DFT results

gas-phase ion-pair dissociation e⁻ + IrOF → IrO⁺ + F⁻ + e⁻ by r2SCAN-D4//ωB97X-D3(BJ) (remark: not checked against measurements) => 0 K thermochemical limit for the reaction 11.29 eV
BeBr⁺ formation from gas-phase BeBr2 (e⁻ + BeBr2 → BeBr⁺ + Br + 2e⁻) by ωB97M-V//ωB97X-D3(BJ) (remark: not checked against measurements) => 0 K thermochemical limit for the reaction 13.22 eV
gas-phase NH2⁺ formation via e⁻ + ZrCl(NH2)3 → ZrCl(NH2)2 + NH2⁺ + 2e⁻ by B2GP-PLYP-D3(BJ)//ωB97X-D3(BJ) (remark: not checked against measurements) => 0 K thermochemical limit for the reaction 15.36 eV
gas-phase dissociative electron attachment e⁻ + Mo(NtBu)F → Mo(NtBu) + F⁻ by ωB97M-V//ωB97X-D3(BJ) (remark: not checked against measurements; a ground state's spin is unsure) => 0 K thermochemical limit for the reaction 2.86 eV
the gas-phase dissociative electron attachment e⁻ + Ti(tBu)Cl3 → Ti(tBu)Cl2 + Cl⁻ by r2SCAN-D4//ωB97X-D3(BJ) (remark: not checked against measurements) => 0 K thermochemical limit for the reaction 1.00 eV
the gas-phase dissociative electron attachment e⁻ + AlH(iBu) → AlH⁻ + iBu by CCSD(T)//ωB97X-D3(BJ) (remark: not checked against measurements) => 0 K thermochemical limit for the reaction 1.56 eV
gas-phase dissociative attachment (e + Fe(PF3)3 → PF3⁻ + Fe(PF3)2) by B2GP-PLYP-D3(BJ)//ωB97X-D3(BJ) (remark: not checked against measurements; spin-contaminated) => 0 K thermochemical limit for the reaction 2.08 eV
the gas-phase dissociative ionization e⁻ + SiH(OH) → SiH⁺ + OH + 2 e⁻ by ωB97M-V//ωB97X-D3(BJ) (remark: not checked against measurements) => 0 K thermochemical limit for the reaction 12.90 eV
gas-phase ion-pair dissociation e⁻ + ScCl2(NCO) → ScCl(NCO)⁺ + Cl⁻ + e⁻ by B2GP-PLYP-D3(BJ)//ωB97X-D3(BJ) (remark: not checked against measurements) => 0 K thermochemical limit for the reaction 8.64 eV
gas-phase dissociative electron attachment e⁻ + Ru(acac)2(CO) → Ru(acac)(CO) + acac⁻, acac: acetylacetonato by ωB97M-V//ωB97X-D3(BJ) (remark: not checked against measurements) => 0 K thermochemical limit for the reaction 1.00 eV
CF3CCHF⁻ formation from gas-phase CF3CF=CHF by electron attachment with loss of a neutral fluorine atom, parent molecule: (Z)-1,2,3,3,3-pentafluoropropene by B2GP-PLYP-D3(BJ)//ωB97X-D3(BJ) (remark: not checked against measurements) => 0 K thermochemical limit for the reaction 2.50 eV
gas-phase ion-pair formation e⁻ + SnMe3(NMe2) → SnMe3⁺ + NMe2⁻ + e⁻ by ωB97M-V//ωB97X-D3(BJ) (remark: not checked against measurements) => 0 K thermochemical limit for the reaction 8.54 eV
gas-phase dissociative electron attachment e⁻ + GeHEt3 → GeEt3 + H⁻ by r2SCAN-D4//ωB97X-D3(BJ) (remark: not checked against measurements) => 0 K thermochemical limit for the reaction 2.81 eV
dissociative electron ionisation of an isolated RuH2Cl molecule giving neutral RuHCl, H⁺ and 2 outgoing electrons by B2GP-PLYP-D3(BJ)//ωB97X-D3(BJ) (remark: not checked against measurements; a species has a lower, rearranged form; a ground state's spin is unsure) => 0 K thermochemical limit for the reaction 16.07 eV
the gas-phase dissociative ionization e⁻ + NFBr2 → NFBr + Br⁺ + 2 e⁻ by B2GP-PLYP-D3(BJ)//ωB97X-D3(BJ) (remark: not checked against measurements) => 0 K thermochemical limit for the reaction 12.76 eV
dissociative electron ionisation of an isolated VO(OH)3 molecule giving neutral V(OH)3, O⁺ and 2 outgoing electrons by CCSD(T)//ωB97X-D3(BJ) (remark: not checked against measurements; some of this molecule's thresholds have a large triples correction) => 0 K thermochemical limit for the reaction 20.03 eV